DFT results

m-ZrO$_2$ (110) slab in vacuum (P21/c, 8 cation layers), 1 added O (peroxo) per side per 39 Å² cell
functional: one-shot HSE06 on r2SCAN+rVV10 orbitals and geometries
remark: this method missed its lab check; the k-mesh can miss a band edge
depth of the bulk valence band maximum below the average of the two surface vacuum levels: 7.30 eV

β-Ga$_2$O$_3$ film (C2/m phase, ($\bar{2}$01) orientation, free-standing, 6 cation layers), indices based on a 12.2 × 3.0 × 5.8 Å unit cell, bare surfaces
functional: r2SCAN+rVV10
remark: the same calculation in HSE06 missed its lab check; the k-mesh can miss a band edge
depth of the bulk valence band maximum below the average of the two surface vacuum levels: 8.32 eV

a free-standing (100) film of 6 cation layers cut from antipolar orthorhombic (Pbca) HfO2, indexed on a 10.0 × 5.2 × 5.0 Å cell, with 1 H2O taken up on each face per 26 Å² cell
functional: r2SCAN+rVV10
remark: the same calculation in HSE06 missed its lab check; sensitive to the arrangement of H; the k-mesh can miss a band edge
depth of the bulk valence band maximum below the average of the two surface vacuum levels: 7.08 eV

unsupported (100) thin film of brookite-phase TiO$_2$ with 6 cation layers, top and bottom surfaces each with 1 HF added per 28 Å², Miller indices of the 9.2 × 5.4 × 5.1 Å cell
functional: one-shot HSE06 on r2SCAN+rVV10 orbitals and geometries
remark: not checked against measurements; sensitive to the arrangement of H; the k-mesh can miss a band edge
ionization energy averaged over both surfaces: 8.94 eV

free-standing (100) film of 7 cation layers cut from body-centred tetragonal (P42/mnm) GaN, indices based on a 5.5 × 5.5 × 3.2 Å unit cell, bare surfaces
functional: r2SCAN+rVV10
remark: the same calculation in HSE06 missed its lab check; the k-mesh can miss a band edge
depth of the bulk valence band maximum below the average of the two surface vacuum levels: 5.94 eV

a free-standing (101) film of 8 cation layers cut from polar orthorhombic (Pca21) Hf0.5Zr0.5O2, polar axis c, Hf and Zr in alternate planes, with 1 × (O replaced by 2 F) on each face per 37 Å² cell
functional: r2SCAN+rVV10
remark: not checked against measurements; it may have no barrier to the lower form; only metastable; the k-mesh can miss a band edge
ionization energy (IE) of the surface toward which the polarization points: 6.72 eV
ionization potential (IP) of the negative polar face: 8.57 eV
depth of the conduction band minimum below the vacuum level of the positive polar face: 3.43 eV
EA of the negatively polarized surface: 5.29 eV
computed electronic band gap (counting any surface states): 3.29 eV

unsupported (11$\bar{2}$0) slab of corundum-type α-Al$_2$O$_3$ (space group R$\bar{3}$c) containing 6 cation layers, top and bottom surfaces each with 4 HF added per 36 Å², Miller indices of the 4.8 × 4.8 × 13.0 Å cell
functional: r2SCAN+rVV10
remark: not checked against measurements; some molecules are loosely bound and turn easily; sensitive to the arrangement of H; the k-mesh can miss a band edge
ionization energy averaged over both surfaces: 8.07 eV
depth of the conduction band minimum below the vacuum level, averaged over both faces: 1.11 eV
computed electronic band gap (counting any surface states): 6.96 eV

freestanding (110)-oriented rutile SnO$_2$ (P42/mnm) film 4 cation layers thick, 2×1 surface unit cell, area 43 Å², HCl adsorbed on both sides, 2 on each
functional: one-shot HSE06 on r2SCAN+rVV10 orbitals and geometries
remark: this method missed its lab check; sensitive to the arrangement of H; the k-mesh can miss a band edge
depth of the bulk valence band maximum below the average of the two surface vacuum levels: 9.04 eV